CaMn3P2 (space group C2/m) / r²SCAN / Ca-3d N(EF) per eV per Ca atom 0.17 / Mn-3d N(EF) per eV per Mn atom 0.40 / P-3p N(EF) per eV per P atom 0.070
RbPbLaCl₆ (space group No. 163) / r2SCAN+rVV10 shifted to the HSE06 gap / refractive index perpendicular to the c axis at 589 nm 1.76 / refractive index nc at 589 nm 1.71
K₂ReO₃ (space group No. 193) / r2SCAN shifted to the HSE06 gap / E_onset (direct absorption, α = 1/μm) 3.39 eV / calculated E_onset − Eg 0.07 eV / E_onset (direct absorption, α = 10/μm) 3.40 eV / absorption coefficient at 589 nm from direct transitions 0.00 per μm / ideal solar cell efficiency η (thickness L = 0.5 μm, direct absorption) 1.7 %
AgGa₃(BO₃)₄ (space group No. 155) / r²SCAN / net magnetic moment μ 0.10 μB per atom
C4H8B8N2 (space group C2/c) / HSE / calculated band gap 5.66 eV
HfTi₂Ni₃PdAs₄ (space group No. 6) / r²SCAN / total DOS at the Fermi energy calculated with SOC 0.19 per eV per atom
Sc₂ZrIr (space group No. 63) / r²SCAN / C_abs/V of a small sphere in water (400–700 nm) 17 μm²/μm³ / C_abs/V of a small sphere in water (700–1350 nm) 5.3 μm²/μm³
NaCuPaSe₄ (space group No. 11) / r²SCAN / total DOS at the Fermi energy calculated with SOC 0.15 per eV per atom